Computed values

Q: What does DFT-PBEsol give for the (11-20) surface of AgZn2Ga (space group R3m) (8.7 Å film)?
A: The E_surf is 0.9 J/m^2.